First-principles data

When Ir on Ga's site in wurtzite GaN in P63mc (charge +2, no free-carrier scattering, 1e20 defects/cm³) is calculated with PBEsol (partly with r2SCAN force constants) + T-matrix and Boltzmann transport (remark: the same calculation in r2SCAN missed its lab check on dopants that give free carriers; the defect's scattering is probably a little low; from a small supercell, whose images affect the defect strongly), the lattice thermal conductivity at 300 K (perpendicular to c) is 82.1 W/(m K) and the lattice thermal conductivity at 300 K (along c) is 76.8 W/(m K).
When the reaction CoCp2 → Co(C5H5)* + C5H5* (CoCp2 = bis(cyclopentadienyl)cobalt) at a full inhibitor layer of acetylacetone (enol) (bound by Hacac → C5H7O2* + ½ H2; 2.7 per nm²), less one molecule per cell, on clean Cu(111) (lateral cell area: 1.48 nm²) is calculated with r2SCAN+rVV10 (remark: an unconfirmed saddle; the inhibitors move aside, over an unknown barrier), the reacting Co-C distance at the transition state (shortest of 5) is 2.07 Å, the reacting Co-C distance at the transition state (longest of 5) is 2.58 Å, the reacting Co-Cu distance at the transition state is 3.05 Å and the reacting C-Cu distance at the transition state is 2.14 Å.
We ran optB88-vdW//r2SCAN+rVV10 on the reaction Ru(EtCp)(NC4H4) → RuC11H13N(H)* (in which the surface's O-H bond parts, with what it took from the surface in brackets; Ru(EtCp)(NC4H4) = (ethylcyclopentadienyl)(pyrrolyl)ruthenium) on amorphous WO₃ surface bearing 4.1 OH groups per square nanometer, a model of the native oxide on W metal (lateral cell area: 1.46 nm²) (remark: not checked against measurements; one patch of a glass that a learned potential made) and found that its reaction energy (from the separated reactants to the adsorbed products) is -1.73 eV.
We ran r2SCAN with HSE06 band edges + a polaron self-interaction correction on C on Si's site in beta-Si3N4 in P63/m (remark: the host's gap may be too narrow) and found that its transition level above valence band (+1/0) is 0.40 eV and its transition level below conduction band (+1/0) is 5.37 eV.